Simulation summary

At the LDA level, YZn2 (space group No. 227) shows a volume of 17.4 Å³ per atom.

At the SCAN level, VTa5CN2 (space group No. 156) shows a volume of 12.9 Å³ per atom.

According to rigid-ion Morse (force field), CaSr2BaO4 (space group No. 65) ((001)-plane biaxial strain: -0.8%) has a volume of 16.7 Å³ per atom.

According to GGA-PBEsol, LaAuGa2 (space group R-3m) (+1.5% biaxial strain in the (0001) plane) has a volume of 21.7 Å³ per atom.

According to PET-OMAD-S (machine-learned potential), VZr2C2N (space group No. 164) has a volume of 11.0 Å³ per atom.

At the HSE level, CaPtIn2 (space group Cmcm) shows a volume of 22.8 Å³ per atom.

According to GGA-PBEsol, MoNaCsCl6 (space group No. 149) ((0001)-plane biaxial strain: +2.4%) has a volume of 33.8 Å³ per atom.

At the GGA-PBEsol level, delafossite YCuO2 (space group R-3m) shows a volume of 15.0 Å³ per atom.